Simulation summary

BaCaS₂ (P6₃/mmc) by HSE06+BSE => refractive index at 589 nm including excitonic effects 2.423
Y₂LuAlO₆ (R3̄) by HSE06+BSE => refractive index at 589 nm including excitonic effects 2.084
GeSi₃O₈ (Pmmm) by HSE06+BSE => refractive index at 589 nm including excitonic effects 1.856
CaMgO₂ (Pmmn), +2.4% (001) biaxial strain, out-of-plane dimension fixed by HSE06+BSE => refractive index at 589 nm including excitonic effects 1.967
Cu3ScAl2O6 (C2/m) by HSE06+BSE => refractive index at 589 nm including excitonic effects 2.483
AlSiCN (P3m1), P = 8 GPa by G0W0+BSE => refractive index at 589 nm including excitonic effects 2.453
YOBr (P4/nmm) by G0W0+BSE => refractive index at 589 nm including excitonic effects 2.085
Cs₂NaLiSe₂ (P4̄m2) by G0W0+BSE => refractive index at 589 nm including excitonic effects 2.135
BaHOI (P6₃mc), P = 1.5 GPa by G0W0+BSE => refractive index at 589 nm including excitonic effects 1.904
CaGaInS₄ (P4/nbm) by HSE06+BSE => refractive index at 589 nm including excitonic effects 2.575
Na₃TeF (Pm3̄m) by G0W0+BSE => refractive index at 589 nm including excitonic effects 2.184
La₂Zr₂O₇ (C2/m) by HSE06+BSE => refractive index at 589 nm including excitonic effects 1.992
chalcopyrite BeCN₂ by HSE06+BSE => refractive index at 589 nm including excitonic effects 2.164
CaBePH (P3m1) by HSE06+BSE => refractive index at 589 nm including excitonic effects 3.261
HfZr₃O₈ (Pm) by HSE06+BSE => refractive index at 589 nm including excitonic effects 2.431
alpha-quartz GeO2 (P3121), -1.6% uniaxial strain along [1-100] by HSE06+BSE => refractive index at 589 nm including excitonic effects 1.848; vs measured: unstrained GeO2 (quartz, P3121): refractive index 1.735